Computed values

compound	symmetry	case	functional	ionization potential [eV]
ordered Sr0.8Ca0.2O	I4/m	(110)-oriented surface, 16.9 Å slab	HISS	4.67
Ca2HfO4	Pbam	(100) surface, 14.2 Å film	vdW-DF-C09	5.52